{"formula": "HfO2:Lu (Pca2₁, 6.25% cation-site substitution, 1.56% of O sites vacant for charge balance)", "case": "(111) film at +2% biaxial strain, one quasi-random Hf30Lu2O63 cell, uniform polarization reversal through the tetragonal structure", "xc": "r2SCAN+rVV10", "remark": "not checked against measurements", "switching barrier [meV per formula unit]": 51.6, "energy of the reversed state relative to the start, with the dopants left in place [meV per formula unit]": 9.5, "spontaneous polarization (half the charge switched along c) [μC/cm²]": 44.5, "spontaneous polarization (normal to the film) [μC/cm²]": 25.3}
{"formula": "GaInO4Zn", "sg": "P2/m", "case": "complex formed by nitrogen replacing oxygen and a missing zinc atom, with its cations ordered, on the O site with 2 Ga + 2 Zn neighbours at a mean 1.99 Å, net spin 2 μB at charge +1 and 1 μB at charge 0", "xc": "DFT-HSE06", "remark": "one charge is never the lowest (negative U); such energies were too low in their lab check", "vertical photoionization energy (electron release from charge 0) [eV]": 2.05, "vertical emission energy if radiative (hole capture at charge 0) [eV]": 0.97}